First-principles data

baddeleyite-type HfO2, Br at the O position (BrO), charge 0, spin 1/2, on the O site with 3 Hf at a mean 2.08 Å, about C1 symmetry, nucleus: Hf with 7 O at 2.05 to 2.24 Å, 3.47 Å from the atom with the most spin by DFT-HSE06 (remark: hardly checked against measurements for such a metal; the orbital term is left out, and may be large; the isotropic part lacks core polarization) => isotropic ¹⁷⁷Hf hyperfine coupling a 8.88 MHz, axial ¹⁷⁷Hf hyperfine coupling b (A∥ = a + 2b) -0.34 MHz